- alpha-quartz silica, hydrogen interstitial complexed with nitrogen incorporated on the oxygen sublattice, C1-symmetric defect with net charge 0: r2SCAN meta-GGA bond length r(H–N) in the defect centre 1.016 angstrom, H···A distance (A = nearest acceptor faced by the defect H, here O) 2.391 angstrom, total spin magnetic moment 0 μ_B
- CH3N adsorbate on a Si/Ti-terminated (131) slab of C54-type TiSi2 (bulk axes a < b < c): RPBE//rev-vdW-DF2 (remark: the same calculation in rev-vdW-DF2 missed its lab check) formation energy relative to CH4(g), NH3(g) and H2(g) 0.35 eV
- aqueous cleavage of the Si-N bond of Si(NH2)2(OH)-NHSiH3 (a cluster model of silicon nitride) by water (helped by NH4⁺), 3 extra explicit H2O, [etchant] = 1 M, associative pathway: PBE0-D3(BJ)/SMD//B3LYP-D4 (remark: this method missed its lab check) ΔG_RC relative to isolated reactants (T = 25 °C) 11.9 kJ/mol, activation free energy ΔG‡ from the isolated reactants to TS1 at 25 °C (H transfer with formation of the Si-O bond) 43.6 kJ/mol, free energy of intermediate 1 (adduct) at 25 °C with respect to the separated reactants -8.7 kJ/mol, relative Gibbs energy of TS2 (hydrogen transfer, 25 °C, separated reactants as zero) 9.7 kJ/mol, ΔG(separated reactants → adduct Int2) at 25 °C -2.0 kJ/mol, relative Gibbs energy of intermediate 3 (adduct, 25 °C, separated reactants = 0) 1.0 kJ/mol
- bare Cu(111), reaction Mo(MeCp)(CO)2(NO) → Mo(MeCp)(CO)(NO)* + CO* (Mo(MeCp)(CO)2(NO) = dicarbonyl(methylcyclopentadienyl)(nitrosyl)molybdenum), 0.88 nm² cell, gas at 10 Pa: transition-state theory on rev-vdW-DF2//r2SCAN+rVV10 (remark: this method missed its lab check on sticking probabilities; a lower path may exist; the saddle may be that of another motion; with estimated vibrations) Arrhenius E_a of the reaction from the adsorbed state at 250 °C 0.50 eV, base-10 logarithm of the unimolecular rate constant from the adsorbed state in s⁻¹ at 250 °C 8.5, log10(k_rev/s⁻¹) at 250 °C 3.6, log10(forward TOF / s⁻¹) at 250 °C, without the back reaction 0.9
- aluminum nitride, aluminum vacancy complexed with yttrium incorporated on the aluminum sublattice, total spin moment of 2 μB in the +1 charge state and 3 μB in the 0 charge state, with a metastable structure in the +1 charge state: HISS (remark: the same atoms are lower as another defect; may be a broken-symmetry spin state; the spin is unsure; such values missed their lab check) full width at half maximum of the emission band at 0 K for electron capture at charge +1 0.37 eV
- amorphous In-Zn-O with In:Zn = 1:3, In atom (neighbours O at 2.14, 2.15, 2.16, 2.18, 2.39 and 2.46 Å; H at 2.13 Å; nearest metal Zn at 2.99 Å; 2.13 Å from the defect) at interstitial H (charge 0; as H on metal; nearest metals Zn at 1.7 Å, Zn at 1.9 Å, In at 2.1 Å, In at 2.7 Å and Zn at 3.1 Å): HSE06 on r2SCAN geometries (remark: a learned potential made the glass; the structure isn't a minimum in HSE06; this form is never the stable one in HSE06) atomic s spin population ρ_s in the PAW sphere -0.006 electrons, p-orbital spin population in the atom's PAW sphere 0.002 electrons, d component of the site-projected spin magnetisation (PAW sphere) 0.008 electrons
- SiBr4 adsorbate on the silicon-terminated (112) face of tetragonal-phase MoSi2: detailed balance with unit sticking on rev-vdW-DF2 (remark: this method missed its lab check on binding energies) desorption rate constant at 200 °C, log10(k/s⁻¹) 11.5, desorption rate constant at 300 °C, log10(k/s⁻¹) 12.3, desorption rate constant at 400 °C, log10(k/s⁻¹) 12.8
- gaseous Sn(dmae)2, dmae: 2-dimethylaminoethoxo: PBE0-D3(BJ) Sn-O bond distance, center to ligand 2.059 angstrom, Sn-N bond distance, center to ligand 2.500 angstrom, q_IAO of the central Sn 0.79 e, net Bader charge on the Sn center 1.29 e
- 3-layer stack of H-MoTe2 in AbA BcB CbC stacking, stacking listed bottom to top, anions in uppercase: r2SCAN+rVV10 (remark: not checked against measurements) interlayer binding energy per unit area per interface 21.96 meV/Å², potential step (top vacuum minus bottom vacuum) -52.4 mV, 2D electric polarization along the upward surface normal -0.464 pC/m
- amorphous In-Ga-O with In:Ga = 2:1, O atom (bonded to 1 In and 2 Ga; 3.53 Å from the defect) at interstitial H (charge -1; as a hydroxyl; nearest metals Ga at 2.4 Å, In at 2.5 Å, Ga at 2.6 Å, In at 2.6 Å and In at 2.7 Å): r2SCAN meta-GGA (remark: such values missed their lab check; a learned potential made the glass; metals trap two of the electrons, and in HSE06 such forms are almost never as stable as charge +1) ¹⁷O quadrupolar coupling constant C_Q -3.59 MHz, electric-field-gradient (EFG) asymmetry η 0.51
- amorphous Si3N4 with 4.3 NH2 and 4.3 NH per nm², Mo(C6H6)2 adsorbed on a full inhibitor layer of acetic acid (bound by AcOH + NH2* → C2H3O2* + NH3; 4.3 per nm²), 1.16 nm² cell: optB88-vdW//r2SCAN+rVV10 (remark: not checked against measurements; a structure isn't fully relaxed; one patch of a glass that a learned potential made; the slab has a lower form) energy change on adsorption of the intact molecule (negative if bound) -0.93 eV
- bond scission in SiH2Cl* yielding SiHCl* + H* on Si-terminated TiSi(210) (axes chosen so that b < c < a): RPBE//rev-vdW-DF2 intrinsic activation energy of the surface step, from the adsorbed reactant 0.32 eV
- cubic diamond (carbon), hafnium on a lattice site, charge state q = 0: r2SCAN meta-GGA on-site force constant of Hf along the softest direction 21.9 eV/Å², on-site force constant of Hf along the intermediate principal axis 69.8 eV/Å², on-site force constant of Hf along the stiffest direction 69.8 eV/Å²
- amorphous In-Ga-O with In:Ga = 1:5, Ga atom (neighbours O at 1.81, 1.85, 1.85 and 1.87 Å; nearest metal Ga at 3.03 Å; 4.96 Å from the defect) at an O vacancy holding one H (charge 0; as H on metal; the missing O was bonded to 1 In and 3 Ga; nearest metals Ga at 1.9 Å, Ga at 2.1 Å, In at 2.3 Å, Ga at 2.3 Å and In at 3.5 Å): r2SCAN meta-GGA (remark: a learned potential made the glass; it may ionize in a larger cell; this form is never the stable one in HSE06) atomic s spin population ρ_s in the PAW sphere 0.007 electrons, p-orbital spin population in the atom's PAW sphere 0.006 electrons, d component of the site-projected spin magnetisation (PAW sphere) 0.001 electrons
- near-interface Si dangling bond with three O back-bonds at SiO2/Si(001), 3.1 Å into the a-SiO2 from interface 1: HISS (remark: one site in one model; shallow levels aren't counted) ground-state charge state in the p-type limit (E_F at the Si VBM) 1 e, q at E_F = E_CBM of Si 0.00 e
- gas-phase dissociative ionization e⁻ + nBuOH → CH3CH2CH2CHOH⁺ + H + 2 e⁻, parent molecule: 1-butanol: B2GP-PLYP-D3(BJ)//ωB97X-D3(BJ) (remark: this method's mean absolute error is over its lab check's limit) thermodynamic threshold energy at 0 K 10.36 eV